Simulation summary

formula & symmetry & method & electron density of states mass [m_e] & effective density of conduction states at 300 K [per cm³] & distance to the next conduction band [eV] & hole mass [m_e] & hole density of states mass [m_e] & effective density of valence states at 300 K [per cm³] \\
\hline
hexagonal CdRbSb & P63/mmc, no. 194 & r²SCAN+rVV10 & 0.082 & 5.9e+17 & 0.10 & 0.32 & 0.83 & 1.9e+19 \\
trigonal TmTbGeCl2 & P3m1, no. 156 & r²SCAN+rVV10 & 0.99 & 2.5e+19 & 2.45 & 0.96 & 2.3 & 8.8e+19 \\